Computed values

compound & space group & case & method & remark & result \\
\hline
amorphous InGaZnO_x (In/Ga/Zn molar ratio 2/3/1) & - & In atom (bonded to 6 O at 2.09 to 2.49 Å), non-defective cell, melt-quench realization 7 & r²SCAN & such values missed their lab check, which had only other elements; a learned potential made the glass & ¹¹⁵In quadrupolar coupling constant C_Q 241 MHz; quadrupolar asymmetry 0.79 \\
HCOOH(ads) → HCOO(ads) + H(ads) on Me-amd-precovered (2.5 nm⁻²) Rh(111) & - & 1.57 nm² cell, Me-amd: N,N'-dimethylacetamidinate & harmonic transition-state theory on rev-vdW-DF2 & this method missed its lab check on clean surfaces' barriers & 200 °C forward rate constant, log10(k/s⁻¹) 9.3; 300 °C forward rate constant, log10(k/s⁻¹) 9.7; 400 °C forward rate constant, log10(k/s⁻¹) 10.1; log10 of the site-normalized backward rate constant in s⁻¹ at unit coverages, 300 °C 5.7 \\
amorphous Ga-Zn oxide (Ga:Zn = 1:1) & - & O atom (bonded to 1 Ga and 3 Zn; 3.33 Å from the defect) at an O vacancy (charge 0; the missing O was bonded to 1 Ga and 3 Zn; nearest metals Zn at 1.6 Å, Zn at 1.6 Å, Zn at 1.9 Å, Ga at 2.2 Å and Ga at 3.2 Å) & LAK on r²SCAN geometries & such values missed their lab check; a learned potential made the glass & ¹⁷O quadrupole coupling constant (C_Q) -2.49 MHz \\
Si(100)-(2×1) surface with all dimers doubly occupied by H (one per dimer atom) & - & recoil ejection of SiH from the surface, kick 50° from the outward normal at a random open azimuth to the group SiH as a whole, which has 3 Si-Si bonds to the surface and whose Si lies 1.39 Å below the highest atom, 1.18 nm² cell at 0 K, one trajectory after a recoil of 10.14 eV, the departing fragment being the kicked atoms with any ligands that hung on them, less any that have broken away & r²SCAN molecular dynamics & - & restoring (binding) force on the ejecting fragment at 10.08 fs 1.85 eV/Å; restoring (binding) force on the ejecting fragment at 21.02 fs 2.76 eV/Å; restoring (binding) force on the ejecting fragment at 36.19 fs 1.92 eV/Å; restoring (binding) force on the ejecting fragment at 56.91 fs 0.34 eV/Å; restoring (binding) force on the ejecting fragment at 80.11 fs 0.62 eV/Å; restoring (binding) force on the ejecting fragment at 105.1 fs 0.89 eV/Å \\
titanium monocarbide (TiC) & Fm-3m & Fe_i center & RPBE on r²SCAN geometries & not checked against measurements & E_sol(Fe) vs. bulk Fe 5.60 eV \\
c-boron nitride & - & (C_B–H_i) defect complex, charge -1, spin 1/2, about Cs symmetry, nucleus: C with 1 H at 1.03 Å and 2 N at 1.44 Å, part of the defect and with the most spin & DD-PBE0 on HSE06 geometries & this charge is never the stable one & ¹³C Fermi contact term a 559 MHz; b(¹³C) (where A∥ = a + 2b) 43.1 MHz; Voronoi spin population of the atom 0.447 electrons \\
tetragonal germanium oxide & - & (N_O–V_O) defect complex, charge 0, spin 1/2, about C2v symmetry, nucleus: Ge with 1 N at 1.88 Å and 5 O at 1.90 to 1.98 Å, 6.25 Å from the atom with the most spin & HSE & this charge is never the stable one; the isotropic part lacks core polarization & ⁷³Ge Fermi contact hyperfine interaction -62.0 MHz; anisotropic ⁷³Ge hyperfine coupling constant b (A∥ = a + 2b) -1.51 MHz \\
HZO (HfZrO4) & Pc & (Mg_Hf–V_O) defect complex, O site, CN = 2 Hf + 1 Zr, ⟨d⟩ = 2.11 Å, M = 0 μB (q = 0) and 1 μB (q = -1) & r²SCAN & this method missed its lab check & (0/-) charge transition level above the VBM 3.61 eV; (0/-) charge transition level below the CBM 0.86 eV \\
amorphous InGaZnO_x (In/Ga/Zn molar ratio 1/4/1) & - & Zn atom (neighbours O at 1.88, 1.93, 2.07 and 2.08 Å; nearest metal Ga at 2.85 Å; 2.22 Å from the defect) at an O vacancy (charge +2; the missing O was bonded to 1 In, 2 Ga and 1 Zn; nearest metals Ga at 1.9 Å, Zn at 2.2 Å, In at 2.3 Å, Ga at 2.4 Å and Ga at 3.5 Å) & HSE06 on r²SCAN geometries & such values missed their lab check; a learned potential made the glass; includes a lasting rearrangement of the glass & ⁶⁷Zn quadrupolar coupling constant C_Q 37.4 MHz; quadrupolar asymmetry 0.52 \\
inward diffusion of H at the Si-terminated ZrSi2(021) surface & - & axes c < a < b, 1.6 H atoms/nm², from its most stable site up to 2.58 Å deep to that 2.58 to 5.16 Å deep & BEEF-vdW on rescaled rev-vdW-DF2 geometries & not checked against measurements & overall energy barrier without zero-point correction 0.52 eV \\
the gas-phase dissociation SeCl(OSiMe3) → Se(OSiMe3) + Cl & - & - & r²SCAN-D4//ωB97X-D3(BJ) & not checked against measurements & bond strength (BDE, 0 K) 2.69 eV \\
the aqueous oxidation of the Si-H bond of SiH(OH)2-H by HO2⁻ & - & 3 further explicit waters, etchant at 1 mol/L, multistep oxidation & ωB97M-V/SMD//B3LYP-D4 & this method missed its lab check; probably too high, as this functional overestimates saddles with a long O-O bond & electronic energy of transition state 2 with respect to the isolated reactants, H-O formation, Si-H cleavage, O-O cleavage and H transfer -5.5 kJ/mol \\
amorphous In-Ga-Zn oxide (In:Ga:Zn = 1:2:1) & - & O atom (bonded to 3 Ga; 2.92 Å from the defect) at an O vacancy with one H 3.3 Å away (charge -1; as H on metal; the missing O was bonded to 2 Ga and 1 Zn; the metals nearest to the vacant site are In at 1.5 Å, Ga at 1.8 Å, Zn at 2.1 Å, In at 3.2 Å and Ga at 3.3 Å) & r²SCAN & not checked against measurements; a learned potential made the glass; metals trap two of the electrons, and in HSE06 such forms are almost never as stable as charge +1; without the cell's charged background, about 0.2 eV higher per unit of positive charge; with the core hole its sign may differ & initial-state oxygen 1s core-electron binding energy minus its mean value in the film without defects -0.15 eV; initial-state ΔBE(O 1s) vs. the same atom without the defect -0.16 eV \\
amorphous InGaZnO4 of low density (4.75 g/cm³) & - & H atom (no metal; nearest O at 2.59 and 3.43 Å; H at 0.747 Å) at an O vacancy with two H 3.0 Å away (charge +1; as H2; the missing O was bonded to 1 Ga and 2 Zn; the metals nearest to the vacant site are Ga at 1.8 Å, Zn at 2.6 Å, Zn at 2.8 Å, In at 3.1 Å and Ga at 3.7 Å) & HSE06 on r²SCAN geometries & not checked against measurements; a learned potential made the glass; the structure isn't a minimum in HSE06; this form is never the stable one in HSE06 & isotropic hyperfine coupling a_iso(¹H) 3.2 MHz; principal value of A(¹H) with the smallest magnitude 1.7 MHz; second-strongest principal hyperfine coupling to the hydrogen-1 nucleus 2.2 MHz; strongest principal hyperfine coupling to the hydrogen-1 nucleus 5.6 MHz \\
C substituting for Si at the coincidence interface of tetragonal MoSi2(110) with bcc Ta(110) & - & most stable site, one solute atom per 1.06 nm², matched at 3:7 surface cells, rotated by 24.7°, Ta strained by 1.4% and -3.1% & r²SCAN & an idealized interface, with no sites tried inside the Ta & distance between the carbon solute and its closest tantalum neighbor 2.04 Å; QTAIM charge of the C solute -1.83 e; C solute Voronoi volume 11.5 Å³ \\
antipolar orthorhombic (Pbca) Hf0.5Zr0.5O2 doped with 12.5 cat.% Ga, charge-compensated by oxygen vacancies on 3.12% of the O sites & - & in-plane lattice fixed to the polar phase's (111) plane at -2% biaxial strain, most stable orientation of this phase, one Hf14Zr14Ga4O62 special quasirandom structure & r²SCAN & not checked against measurements; the monoclinic phase is strongly distorted & total energy referenced to the monoclinic film 35.2 meV per formula unit \\
the gas-phase dissociative ionization e⁻ + TiCl3(SMe) → TiCl3 + SMe⁺ (rearranged) + 2 e⁻ & - & - & CCSD(T)//ωB97X-D3(BJ) & not checked against measurements; some of this molecule's thresholds have a large triples correction & thermochemical threshold Eth(0 K) 10.75 eV \\
zinc-blende SiGe & F-43m & (B_Si–V_Si) defect complex, ordered alloy, total magnetic moment 0 μB for q = +1 and 1 μB for q = 0 & HISS & the same atoms are lower as another defect; such values missed their lab check & photoluminescence linewidth at 0 K for recombination of a conduction-band electron with the defect in charge state +1 0.06 eV; full width at half maximum of the emission band at 0 K for hole capture at charge 0 0.09 eV \\
gas-phase conversion of Pt(CH3)2(CO)2 to Pt(HCOO)(CH3)(CO)2 via protonolysis by HCOOH with release of CH4 & - & - & transition-state theory with Eckart tunneling on CCSD(T)//ωB97X-D3(BJ) & the same calculation in ωB97M-V missed its lab check on rates; its basis overbinds saddles with such heavy atoms, so the barrier is probably too low & log₁₀ of the rate coefficient in cm³ molecule⁻¹ s⁻¹ at 100 °C in the high-pressure limit -31.1; log₁₀ of the rate coefficient in cm³ molecule⁻¹ s⁻¹ at 200 °C in the high-pressure limit -27.7; log₁₀ of the rate coefficient in cm³ molecule⁻¹ s⁻¹ at 300 °C in the high-pressure limit -25.4; log₁₀ of the rate coefficient in cm³ molecule⁻¹ s⁻¹ at 400 °C in the high-pressure limit -23.7 \\
amorphous GaZnO_x (Ga/Zn = 5/1) & - & Ga atom (bonded to 4 O at 1.83 to 1.87 Å) (the 2nd highest in coupling of 3 such), non-defective cell, melt-quench realization 4 & HSE06 on r²SCAN geometries & such values missed their lab check; a learned potential made the glass & ⁷¹Ga C_Q 13.1 MHz \\
titanium monosilicide (TiSi) & Pnma & Cu_Ti center & r²SCAN & - & Bader charge on Cu 0.08 e; magnetic moment on the Cu atom 0 μB; relaxation volume ΔV_rel -0.7 Å³; d_min(Cu-Si) 2.41 Å; d_min(Cu-Ti) 3.06 Å \\
aqueous-phase oxidation of SiH(SiH3)2-SiH3 (a model cluster for silicon) by HO2⁻ at the Si-Si bond & - & stepwise oxidation, etchant concentration 1 mol/L, no extra explicit H2O & DLPNO-CCSD(T)/CBS//B3LYP-D4 plus ωB97M-V/SMD solvation & this method missed its lab check; no saddle was found, so a constrained structure stands in for it; in ωB97M-V/SMD it lies below a neighboring minimum, so is no barrier from that side; with so few waters the separated reactants lie too high, so the etchant seems too reactive & free energy of the Si–O bond-forming transition state TS1 relative to the isolated reactants at 25 °C 25.5 kJ/mol \\
pristine Mo(110) & - & band of the rock of CH3 bonded to N (mixed with the antisymmetric N-C stretch of CH3 bonded to N; the 4th highest in wavenumber of 4 such; one mode per cell) at the reacting site after the step SiMe3(NMe2) → SiMe3* + NMe2*, in-plane cell area of 1.1 nm² & rev-vdW-DF2 & such values missed their lab check in r2SCAN+rVV10; the product may have lower forms & harmonic frequency 995 cm-1 \\
amorphous GaZnO_x (Ga/Zn = 2/1) & - & O atom (bonded to 3 Ga at 1.84 to 1.90 Å), non-defective cell, melt-quench realization 8 & HSE06 on r²SCAN geometries & such values missed their lab check; a learned potential made the glass & ¹⁷O quadrupole coupling constant (C_Q) 4.50 MHz \\